| crystal | system | functional | remark | Cu 2p3/2 BE (vs. EF, one-point calibration to experiment) [eV] | Cu 2p3/2 BE shift from the substrate signal [eV] |
|---|---|---|---|---|---|
| clean Cu(111) surface | surface Cu atom (bonded to H and 9 Cu; level with the adsorbate-free surface's top heavy atom; one of 2 alike) beside the adsorbed product of the step GeH4 → GeH3* + H*, adsorbed at a surface density of 1.14 × 10¹⁴ per cm² | RPBE ΔSCF on r2SCAN+rVV10 geometries | its lab check passed, but had no case like this; the product may have lower forms | 932.73 | -0.08 |